Computed values

Crystal, System, Functional, Remark, "Bond strength (BDE, 0 K) [eV]"
Pb(OH) → Pb + OH (gas phase), -, CCSD(T)//ωB97X-D3(BJ), not checked against measurements; an atom's spin-orbit lowering may be too small, 2.86
gas-phase dissociation BH(OtBu) → B(OtBu) + H, -, r2SCAN-D4//ωB97X-D3(BJ), not checked against measurements, 2.58
reaction MoO2ClI(g) → MoO2I(g) + Cl(g), -, B2GP-PLYP-D3(BJ)//ωB97X-D3(BJ), not checked against measurements, 4.39
Al(AsH3) → Al + AsH3 (gas phase), -, PBE0-D3(BJ)//ωB97X-D3(BJ), not checked against measurements, 0.34
SiF(NH2) → SiF + NH2 (gas phase), -, B2GP-PLYP-D3(BJ)//ωB97X-D3(BJ), not checked against measurements, 4.58
gas-phase dissociation GaF3(NCMe) → GaF3 + MeCN, NCMe: acetonitrile, ωB97M-V//ωB97X-D3(BJ), not checked against measurements, 1.16
reaction LuBr2(g) → LuBr(g) + Br(g), -, CCSD(T)//ωB97X-D3(BJ), not checked against measurements, 3.72
gas-phase dissociation EtSH → CH3CH2S + H, parent molecule: ethanethiol, r2SCAN-D4//ωB97X-D3(BJ), not checked against measurements, 3.56
the gas-phase dissociation CF3SF5 → SF4CF3 + F, parent molecule: trifluoromethylsulfur pentafluoride, B2GP-PLYP-D3(BJ)//ωB97X-D3(BJ), not checked against measurements, 4.22
gas-phase dissociation Ti(OMe) → Ti + OCH3, -, B2GP-PLYP-D3(BJ)//ωB97X-D3(BJ), not checked against measurements; a ground state's spin is unsure, 3.84
reaction SO2F2(g) → SOF2(g) + O(g), -, r2SCAN-D4//ωB97X-D3(BJ), not checked against measurements, 4.30
reaction B2(OH)4(g) → HOB(OH)B(O)OH(g) + H(g), parent molecule: tetrahydroxydiboron, CCSD(T)//ωB97X-D3(BJ), not checked against measurements, 4.62